Crystal & Case & Method & Remark & Shortest Ta-O bond length between adsorbate and surface [Å] & Length of the shortest O-H···Cl H-bond, measured from the surface H atom to the acceptor [Å] & Largest change in Ta–Cl bond distance upon adsorption [Å] \\
\hline
TaCl$_5$ adsorbed on Ge(100)-(2×1) with one OH and one H per dimer, all OH on the same side of the row & 0.78 intact molecules per nm² & r2SCAN+rVV10 & a bond of the surface opens & 1.88 & 2.15 & 0.257 \\